First-principles data

HSE06+D3 run on BiGeSe3 (R-3, rhombohedral) finished: volume per atom = 28 Å³ per atom
r²SCAN run on MoOs3 (Pmmn, orthorhombic) finished: volume per atom = 14 Å³ per atom
MACE-MPA-0 (machine-learned potential) run on MnPd5 (Cmmm, orthorhombic) finished: volume per atom = 15 Å³ per atom
r²SCAN run on AgCuIn2S4 (Ama2, orthorhombic) finished: volume per atom = 23 Å³ per atom
r²SCAN run on Al3Cu3NbNi3Ti2 (Imm2, orthorhombic), at 20 GPa finished: volume per atom = 12 Å³ per atom
LDA run on carbon disulfide (P4_2/mnm, tetragonal), at 2 GPa finished: volume per atom = 20 Å³ per atom
PET-OMat-S (machine-learned potential) run on ordered Sc0.25Al0.75N (R3m, rhombohedral) finished: volume per atom = 12 Å³ per atom
r²SCAN run on AuW3 (Pm-3n, cubic), +0.8% uniaxial strain along [111] finished: volume per atom = 16 Å³ per atom